* MgWN2 (R3m, no. 160): DFT (r2SCAN) formation energy -1.0 eV/atom
* SrCaEr6Ir14Si14 (Pmm2, no. 25): DFT (r2SCAN) formation energy -1.1 eV/atom
* Sr2VO3N (P21/c, no. 14): DFT (r2SCAN) formation energy -2.7 eV/atom
* rhombohedral Sb2Te3 (R-3m): r2SCAN+rVV10 formation energy -0.1 eV/atom; vs lab value: formation enthalpy -56.5 kJ/mol (rhombohedral, 298 K)
* LiCd2GaTe4 (I-4, no. 82): hybrid DFT (HSE06) formation energy -0.7 eV/atom
* BeCdGe2P4 (I-4, no. 82): hybrid DFT (HSE06) formation energy -0.2 eV/atom
* CaSn3F12 (C2/m, no. 12): DFT (r2SCAN) formation energy -2.9 eV/atom
* LaAlN2 (P21/c, no. 14): DFT (r2SCAN) formation energy -1.5 eV/atom